Computed values

trigonal Ge3Si2C (P3m1) by PET-OMat-S (machine-learned potential) -> shear modulus (Hill average) 52.21 GPa, Young's modulus (Hill average) 129.2 GPa, elastic constant C11 147.1 GPa, elastic constant C12 46.25 GPa, elastic constant C13 40.99 GPa, elastic constant C33 189.6 GPa
BeCdSi2As4 (I-4) by WC -> electron effective mass 0.24 electron masses